First-principles data

outward migration of nitrogen at Cu(100), the most weakly bound atom of an adsorbed layer of 5.1 N atoms/nm² (3 per cell), with the others left on the surface, from its most stable site 2.15 to 4.3 Å deep to that up to 2.15 Å deep by r²SCAN+rVV10 + harmonic transition-state theory on rescaled rev-vdW-DF2 geometries and vibrations (remark: not checked against measurements) -> log10 of the rate constant in s⁻¹ (200 °C) 2.0, log10 of the rate constant in s⁻¹ (300 °C) 3.9, log10 of the rate constant in s⁻¹ (400 °C) 5.3
clean TiN(100), N atom (in C4H10N; bonded to H and C, and to Ti of the surface) of the adsorbed product of the step SiH2(NHtBu)2 → SiH2(NHtBu)* + NHtBu*, coverage 0.86 per nm² by PBEsol ΔSCF on r²SCAN+rVV10 geometries (remark: its lab check passed, but had no case like this; the program warned about the relaxation's electronic state; the product may have lower forms; the hole is probably overscreened in this small cell) -> core-level N 1s binding energy (from the Fermi level, calibrated to one measured line) 397.72 eV, core-level N 1s binding-energy shift (relative to the substrate's own line) 0.29 eV